compound, space group, functional, absorption of a small sphere in water (400 to 700 nm) [μm²/μm³], absorption of a small sphere in water (700 to 1350 nm) [μm²/μm³]
TiPd8Ge2, C2/m, DFT-r2SCAN, 13, 3.9
Ni2IrSn4, C2/m, DFT-r2SCAN, 13, 6.2
Ca3LaPd2, Pmc2_1, DFT-r2SCAN, 32, 5.9
Y3Bi2Te, P-3m1, r²SCAN+rVV10, 11, 8.2